Calculated properties

RhIrV6 in Pm-3 was studied in BLYP (remark: doubtful: it includes the strain energy of another functional's geometry), where its alloy formation enthalpy from the Pm-3n parent compounds V3Ir and V3Rh equals -1.182 meV/atom.